DFT results

Compound & Symmetry & Theory & Electron Frohlich coupling & Mean longitudinal polar phonon [meV] \\
\hline
UTiNb2O10 & Fddd & r2SCAN & 13.4 & 78 \\